First-principles data

- monoclinic P21/c Hf$_{0.75}$Zr$_{0.25}$O$_2$ doped with 6.25% Ge on the cation sites, cell and ions relaxed to zero stress, single Hf$_{23}$Zr$_7$Ge$_2$O$_{64}$ SQS cell: r2SCAN+rVV10 monoclinic angle β 98.8 °, average volume per cation 34.31 Å3
- monoclinic P21/c Hf$_{0.25}$Zr$_{0.75}$O$_2$ with 6.25% cation-site Mg doping and 3.12% of O sites vacant for charge compensation, cell and ions relaxed to zero stress, single Zr$_{23}$Hf$_7$Mg$_2$O$_{62}$ SQS cell: r2SCAN+rVV10 monoclinic angle β 99.2 °, average volume per cation 34.74 Å3
- P21/c monoclinic phase of ZrO$_2$ with Y dopants on 6.25% of cation sites and V co-dopants on 6.25%, cell and ions relaxed to zero stress, single Zr$_{28}$Y$_2$V$_2$O$_{64}$ SQS cell: r2SCAN+rVV10 monoclinic angle β 98.6 °, average volume per cation 35.27 Å3